Calculated properties

ZrMoN (P4/nmm, tetragonal) by PET-OMat-S (machine-learned potential) (remark: without LO-TO splitting) → highest optical phonon frequency at Γ 522 cm^-1